At the PBE level, ordered In₀.₂₅Al₀.₇₅ (Pmmm) shows a cell volume per atom of 19.4 Å3/atom. According to PBE, hafnium zirconium vanadium nitride (HfZrVN₃) (P3̄m1) has an electronic DOS in a window of about ±0.4 eV centered on the Fermi energy of 0.541 states/eV per atom. According to LDA, Ga substituting for Zn (site 1 of 3) in BeCd4Zn3Te8 (Pm) (1 in 6) has an a of 7.547 angstrom, a unit cell dimension b of 4.355 angstrom, a lattice parameter c of 14.29 angstrom, an average nearest-neighbor distance at the 4-coordinate dopant site of 2.727 angstrom and a relative change in mean atomic volume of 1.077 %. At the PBEsol level, the (010) surface of CoFe intermetallic (Cmmm) (15.9 Å film) shows an electronic DOS in a window of about ±0.2 eV centered on the Fermi energy of 0.895 states/eV per atom, a spin polarisation in the vicinity of the Fermi level of -64.57 % and a largest local spin magnetic moment μ_spin of 2.819 μB. According to GLLB-SC, a sheet of W2SSe3 (C2/m) (1 layer) has an electron effective mass m* of 0.33 m₀. According to PBE, ordered LiTa₀.₅Nb₀.₅O₃ (R3̄) (remark: doubtful: it includes the strain energy of another functional's geometry) has a formation energy from the elements of -2.65 eV/atom. According to PBE+D3(BJ), spinel CdAl2S4 (Fd-3m) has a theoretical VBM–CBM gap of 2.60 eV. In the lab, CdAl2S4 (tetragonal, I-4) shows a band gap of 4.2 eV (approximate). At the PBE level, ordered Al₀.₅Ga₀.₅P₀.₂₅As₀.₅Sb₀.₂₅ (P2) shows an average nearest-neighbor distance around Ga (CN = 4) of 2.519 angstrom and an average nearest-neighbor distance around Al (CN = 4) of 2.510 angstrom. At the PBEsol level, a neutral O vacancy (site 3 of 3) in SnSi2O6 (C2) (36-atom cell) shows a largest displacement of a host atom of 0.514 angstrom. At the PBEsol level, a neutral Sn vacancy (VSn) in L12 lanthanum tristannide (Pm3̄m) (32-atom cell) shows a mean radial shift ⟨Δr⟩ of the defect's first neighbours (negative if inward) of -0.036 angstrom and a largest displacement of a host atom of 0.074 angstrom. According to PBE+D3(BJ), a 2D sheet of tantalum tin selenide (TaSnSe₄) (P2/m) (3 layers) has an average nearest-neighbor distance of 2.613 angstrom, a distance between the outermost atomic planes of 15.04 angstrom and a mean interlayer spacing ⟨d⟩ of 5.939 angstrom. According to PBE+U, a substitutional Pt impurity at the Cr site (PtCr) in sodium chromium selenide (NaCrSe₂) (R3̄m) (25% Pt) (remark: doubtful: the moment doesn't fit the electron count, so bands are partly filled on this k-mesh) has a M_tot per cell of 9.531 μB and a largest local spin magnetic moment μ_spin of 3.522 μB. According to LDA, BiCaS₂F (P4/nmm) has a theoretical minimum direct energy gap of 0.724 eV. At the PBE+D3(BJ) level, a 2D sheet of magnesium tin oxide (MgSn₅O₆) (Pm) (1 layer) shows an average nearest-neighbor distance of 2.150 angstrom, a distance between the outermost atomic planes of 2.557 angstrom, an a of 3.725 angstrom and a unit cell dimension b of 11.82 angstrom. According to revPBE+D3(BJ), neutral Al on the Sb site (AlSb) (site 6 of 6) in gallium aluminum antimonide (GaAl₅Sb₆) (Pm) (24-atom cell, from the pure elements) (remark: doubtful: it includes the strain energy of another functional's geometry) has a formation enthalpy of 2.49 eV. According to HSEsol, a 2D sheet of AsP (C2) (1 layer) has an electron affinity χ of 3.74 eV. According to PBE, a neutral O vacancy (VO) in rhombohedral indium oxide (30-atom cell) has a theoretical energy gap between occupied and unoccupied states of 0.000 eV. At the r2SCAN level, ordered In₀.₃Ga₀.₅Al₀.₂Sb (Pm) shows a formation energy from the elements of -0.22 eV/atom. At the PBEsol level, aluminum vanadium gallium oxide (Al₆VGaO₁₂) (R3) shows a net magnetization of 0.10 μB/atom. At the PBEsol level, Nb₂CN (P6̄m2) shows a cell volume per atom of 11.0 Å3/atom. At the r2SCAN level, ordered AlP₀.₂₅As₀.₅Sb₀.₂₅ (P4̄2m) shows a K0 of 73 GPa. According to PET-OMat-S (machine-learned potential), ordered Ge₀.₅Sn₀.₅Si₂N₄ (Pm) has a formation energy from the elements of -0.67 eV/atom. According to PBE, niobium carbide (NbC) (F4̄3m) has an electronic DOS in a window of about ±0.4 eV centered on the Fermi energy of 0.503 states/eV per atom. At the revPBE level, ordered Zr₀.₂₅Ti₀.₇₅Si₂ (Amm2) shows an electronic DOS in a window of about ±0.4 eV centered on the Fermi energy of 0.287 states/eV per atom.